Computed values

We ran CCSD(T)//ωB97X-D3(BJ) on the gas-phase dissociation AlH2(NHMe) → AlH2 + NHMe (remark: not checked against measurements) and found that its 0 K bond dissociation energy is 4.38 eV.

We ran r2SCAN-D4//ωB97X-D3(BJ) on the gas-phase dissociation AlH2(NEtMe) → AlH(NEtMe) + H (remark: not checked against measurements) and found that its 0 K bond dissociation energy is 3.44 eV.

When the gas-phase dissociation AlMe3(OH2) → AlMe2(OH2) + CH3 is calculated with PBE0-D3(BJ)//ωB97X-D3(BJ) (remark: not checked against measurements), the 0 K bond dissociation energy is 3.51 eV.

When the gas-phase dissociation MoO2Cl(OH) → MoO2(OH) + Cl is calculated with ωB97M-V//ωB97X-D3(BJ) (remark: not checked against measurements), the 0 K bond dissociation energy is 4.18 eV.

We ran PBE0-D3(BJ)//ωB97X-D3(BJ) on the gas-phase dissociation GaMe2(NMe2) → GaMe2 + NMe2 (remark: not checked against measurements) and found that its 0 K bond dissociation energy is 3.27 eV.

When the gas-phase dissociation GeMe3(OCH2CF3) → GeMe3 + OCH2CF3 is calculated with ωB97M-V//ωB97X-D3(BJ) (remark: not checked against measurements), the 0 K bond dissociation energy is 4.17 eV.

We ran PBE0-D3(BJ)//ωB97X-D3(BJ) on cleavage of the Rh(SiH<sub>3</sub>)(CO)–CO bond in gas-phase Rh(SiH<sub>3</sub>)(CO)<sub>2</sub> (remark: not checked against measurements) and found that its 0 K bond dissociation energy is 1.63 eV.

We ran PBE0-D3(BJ)//ωB97X-D3(BJ) on the gas-phase dissociation TeHPh → TeH + Ph (remark: not checked against measurements) and found that its 0 K bond dissociation energy is 2.63 eV.